Computed values

Compound & Space group & Case & Theory & Remark & Result \\
\hline
SnGeTe2 & R-3m & +3.6% biaxial strain in the (0001) plane, other dimensions held & MACE-MPA-0 (machine-learned potential) & - & energy relative to the unstrained cell 20.87 meV/atom; mean in-plane stress, positive in tension 2.936 GPa \\
ScBa2NbO6 & P4/mmm, No. 123 & biaxially strained by -1.6% in the (001) plane & DFT (LDA) & - & energy relative to the unstrained cell 9.310 meV/atom; mean in-plane stress, positive in tension -6.814 GPa \\
matlockite-type BaFBr & P4/nmm, No. 129 & uniaxial strain ∥ [110]: +1.2% & DFT-PBE & - & energy relative to the unstrained cell 0.569 meV/atom; uniaxial stress, positive in tension 0.578 GPa \\
FeB-type titanium monosilicide & - & +2.4% [100]/[010] shear strain & MACE-MPA-0 (machine-learned potential) & - & energy relative to the unstrained cell 3.612 meV/atom; shear stress 3.274 GPa \\
GaAl2N3 & P3m1, No. 156 & +4.5% [11-20]/[1-100] shear strain & DFT-r2SCAN & - & energy relative to the unstrained cell 9.843 meV/atom; shear stress 6.420 GPa \\
Si2GeSn & Pm, No. 6 & biaxially strained by +1.5% in the (010) plane & DFT-PBE & - & energy relative to the unstrained cell 4.838 meV/atom; mean in-plane stress, positive in tension 2.016 GPa \\
GeSb2SeTe3 & - & sheet, +0.5% uniaxial strain along a shortest lattice vector & DFT (LDA) & - & energy relative to the unstrained cell 0.146 meV/atom; uniaxial stress, positive in tension 0.468 N/m \\
chalcopyrite MgSiN2 & I-42d & +0.8% uniaxial strain along [001] & DFT-r2SCAN & - & energy relative to the unstrained cell 0.195 meV/atom; uniaxial stress, positive in tension 0.748 GPa \\
MnFe5 & P2/m & -1% biaxial strain in the (010) plane & PET-OMat-S (machine-learned potential) & - & energy relative to the unstrained cell 2.325 meV/atom; mean in-plane stress, positive in tension -3.394 GPa \\
GeScSbSe4 & I-4m2 & +2.4% uniaxial strain along [001] & DFT-PBEsol & - & energy relative to the unstrained cell 5.087 meV/atom; uniaxial stress, positive in tension 2.696 GPa \\
ScB2N3 & Cm, No. 8 & under biaxial strain of +1.5% in the (001) plane, other dimensions fixed & SevenNet-0 (machine-learned potential) & - & energy relative to the unstrained cell 4.633 meV/atom; mean in-plane stress, positive in tension 5.627 GPa \\
Li2CdSnS4 & Pmn21 & +3.6% biaxial strain in the (001) plane & PET-MAD-S 1.6 (machine-learned potential) & - & energy relative to the unstrained cell 13.77 meV/atom; mean in-plane stress, positive in tension 2.530 GPa \\
3R-gallium(II) selenide & - & biaxially strained by +3% in the (0001) plane & PET-OMat-S+D3(BJ) (machine-learned potential) & - & energy relative to the unstrained cell 14.12 meV/atom; mean in-plane stress, positive in tension 2.943 GPa \\
Co5Pd2 & C2/m, No. 12 & under biaxial strain of +3% in the (100) plane, other dimensions fixed & MACE-MPA-0 (machine-learned potential) & - & energy relative to the unstrained cell 25.63 meV/atom; mean in-plane stress, positive in tension 10.12 GPa \\
ZrCl3 (zirconium trichloride) & P6_3/mcm, No. 193 & biaxially strained by -1.2% in the (10-10) plane & DFT (LDA) & - & energy relative to the unstrained cell 1.376 meV/atom; mean in-plane stress, positive in tension -0.981 GPa \\
NaLiNb2O6 & R3, No. 146 & uniaxial strain ∥ [0001]: +3% & SevenNet-0 (machine-learned potential) & - & energy relative to the unstrained cell 4.537 meV/atom; uniaxial stress, positive in tension 4.058 GPa \\
MgPd3 & Cmmm, No. 65 & uniaxial strain ∥ [001]: -1.2% & MACE-MPA-0 (machine-learned potential) & - & energy relative to the unstrained cell 0.520 meV/atom; uniaxial stress, positive in tension -0.920 GPa \\
Ruddlesden–Popper Li2SrNb2O7 & I4/mmm, No. 139 & biaxially strained by +2% in the (001) plane & PBE+D2 & doubtful: it includes the strain energy of another functional's geometry & energy relative to the unstrained cell -0.187 meV/atom \\
In2GaAl2P5 & Cm, No. 8 & biaxially strained by -3% in the (010) plane & GFN1-xTB (tight binding) & - & energy relative to the unstrained cell 17.25 meV/atom; mean in-plane stress, positive in tension -3.973 GPa \\
cubic KTO & - & biaxially strained by +1.6% in the (001) plane & DFT-PBE & - & energy relative to the unstrained cell 8.926 meV/atom; mean in-plane stress, positive in tension 6.750 GPa \\
HfTi3O8 & C2/m, No. 12 & uniaxial strain ∥ [001]: +1.5% & PET-OMat-S+D3(BJ) (machine-learned potential) & - & energy relative to the unstrained cell 1.142 meV/atom; uniaxial stress, positive in tension 2.372 GPa \\
CdCl2 (cadmium(II) chloride) & - & sheet, +1% in-plane biaxial strain & vdW-DF2 & - & energy relative to the unstrained cell 0.915 meV/atom; mean in-plane stress, positive in tension 0.324 N/m \\
SiO2 (silicon dioxide) & Fd-3m, No. 227 & biaxially strained by +0.5% in the (111) plane & Tersoff (force field) & - & energy relative to the unstrained cell 0.504 meV/atom; mean in-plane stress, positive in tension 0.888 GPa \\
Mo4S5Se3 & P3m1, No. 156 & biaxially strained by +2% in the (0001) plane & PBE+D3(BJ) & - & energy relative to the unstrained cell 11.27 meV/atom; mean in-plane stress, positive in tension 4.809 GPa \\
ScInN2 & R-3m, No. 166 & uniaxial strain ∥ [0001]: -1.5% & optB88-vdW & - & energy relative to the unstrained cell 2.636 meV/atom; uniaxial stress, positive in tension -4.544 GPa \\
Ti2TaVGe2Si6 & C2, No. 5 & uniaxial strain ∥ [010]: -2% & PET-OMat-S (machine-learned potential) & - & energy relative to the unstrained cell 4.719 meV/atom; uniaxial stress, positive in tension -5.388 GPa \\
CdHgSeTe & P3m1, No. 156 & biaxially strained by -2% in the (0001) plane & PBE+D3(BJ) & - & energy relative to the unstrained cell 5.758 meV/atom; mean in-plane stress, positive in tension -1.446 GPa \\
GeSi2O6 & C2, No. 5 & uniaxial strain ∥ [001]: +1.6% & DFT (LDA) & - & energy relative to the unstrained cell 1.062 meV/atom; uniaxial stress, positive in tension 1.697 GPa \\
MgGeN2 & P3m1 & -1% biaxial strain in the (0001) plane & DFT (LDA) & - & energy relative to the unstrained cell 2.418 meV/atom; mean in-plane stress, positive in tension -3.445 GPa \\
MgZnPI & P3m1, No. 156 & biaxially strained by +0.8% in the (0001) plane & AM05 & - & energy relative to the unstrained cell 1.105 meV/atom; mean in-plane stress, positive in tension 0.764 GPa \\
AlIn3Sb2Bi2 & Fmm2, No. 42 & uniaxial strain ∥ [010]: -1% & MACE-MPA-0 (machine-learned potential) & - & energy relative to the unstrained cell 0.183 meV/atom; uniaxial stress, positive in tension -0.185 GPa \\
GeSiO4 & Cmmm & +1.2% uniaxial strain along [001] & DFT-PBEsol & - & energy relative to the unstrained cell 1.815 meV/atom; uniaxial stress, positive in tension 5.772 GPa \\